Q: What does r²SCAN+rVV10 give for BaAg2SbCl8 (space group P-1, triclinic)?
A: The Ag 4d orbital occupancy per atom is 9.8, the normalized first moment of the occupied Ag 4d projected density of states about EF is -2.47 eV, the Ba 5p orbital occupancy per atom is 6.0, the normalized first moment of the occupied Ba 5p projected density of states about EF is -12.07 eV, the Sb 5s orbital occupancy per atom is 1.8 and the normalized first moment of the occupied Sb 5s projected density of states about EF is -8.38 eV.

Q: What does r2SCAN meta-GGA give for WRh (space group Pmma, orthorhombic)?
A: The bulk modulus is 313 GPa.

Task: estimate the r²SCAN+rVV10 result for C11H18N2Sn (space group P-1, triclinic).
Answer: second-order elastic constant C44 6.4 GPa, second-order elastic constant C55 4.8 GPa, second-order elastic constant C66 9.3 GPa, second-order elastic constant C14 0.2 GPa, second-order elastic constant C15 0.4 GPa and second-order elastic constant C16 -2.9 GPa

Task: estimate the r2SCAN meta-GGA result for Sc2MgIr4In (space group P4/mmm, tetragonal).
Answer: average volume of scandium atoms by Bader partitioning 9.2 Å³, average volume of magnesium atoms by Bader partitioning 5.0 Å³, average volume of iridium atoms by Bader partitioning 22.8 Å³ and average volume of indium atoms by Bader partitioning 14.1 Å³

Task: estimate the r2SCAN meta-GGA result for LaTaGe3 (space group P63/mmc, hexagonal).
Answer: G 68.8 GPa, elastic modulus (E) 171 GPa, Poisson's coefficient ν 0.24, ρ_calc 8.64 g cm⁻³, bulk modulus under hydrostatic loading 112 GPa and AU 0.01

Task: estimate the r2SCAN meta-GGA result for Mg4Ru5P2 (space group Pbam, orthorhombic).
Answer: mean ε2 over 800–2500 nm (interband only, no Drude term) 22

Q: What does r2SCAN meta-GGA give for Re3As7 (space group Im-3m, cubic)?
A: The electric field gradient Vzz at Re is -12.6 ×10²¹ V/m², the rhenium electric field gradient (EFG) asymmetry parameter is 0.00, the Re quadrupolar coupling constant CQ (absolute value) is 590 MHz and the Re NQR frequency ν_NQR (highest line) is 177 MHz.

Q: What does r2SCAN meta-GGA give for Li2CuSn2 (space group I41/amd, tetragonal)?
A: The Cu quadrupolar coupling constant CQ (absolute value) is 1.74 MHz, the Cu NQR frequency ν_NQR (highest line) is 0.872 MHz, the electric field gradient Vzz at Sn is -11.7 ×10²¹ V/m² and the tin electric field gradient (EFG) asymmetry parameter is 1.